First-principles data

When a substitutional Mn impurity at the Zr site (Mn(Zr)) in hexagonal Zr₃Ta₂Ge₃ (P6₃/mcm) (sublattice concentration 1/12) is calculated with r2SCAN+rVV10, the density of states within about 0.4 eV of the Fermi level is 0.488 states/eV per atom, the spin polarisation near the Fermi level is 1.10 %, the net spin moment of the cell is 4.731 μB and the largest spin moment on one atom is 4.058 μB.